Simulation summary

We ran PBEsol on WSi [P4/nmm] (partner: MgO(001)) and found that its W_ad on MgO(001) (DFT-PBEsol) is 1.74 J/m².